Calculated properties

Q: What does r²SCAN+rVV10 give for ordered In₀.₇₅Al₀.₂₅As in P4̄3m?
A: The mean atomic volume is 28.7 A^3/atom.